DFT results

According to DFT-r2SCAN, rock-salt hafnium carbide (space group Fm-3m) has a tensile strain at maximum stress of 20 % and an ideal tensile strength along ⟨100⟩ of 33.9 GPa.